Task: estimate the PBEsol result for Ge5S2Se3 in R-3m.
Answer: incompressibility 68 GPa